crystal, symmetry, method, single-crystal elastic constant C33 [GPa], single-crystal elastic constant C44 [GPa], single-crystal elastic constant C66 [GPa]
cesium copper chloride Cs₂CuCl₄, "Pnma, no. 62", vdW-DF-cx, 24.2, 1.9, 3.8
K₂SO₄, "Pnma, no. 62", BEEF-vdW, 50.5, 11.3, 17.5